Simulation summary

Al1 N6 Sc5 in C2/m, (001) biaxial strain, ε = -2% / DFT (PBE) / distance from scandium to the furthest atom in its first coordination sphere: 2.308 Å / lattice strain Δd/d0 of the (001) planes: 1.109 %
Al3 Ga1 N6 Sc2 in Cm, ε_[100] = +0.5%, uniaxial / DFT (PBEsol) / distance from scandium to the furthest atom in its first coordination sphere: 2.249 Å / average lateral strain: -0.126 %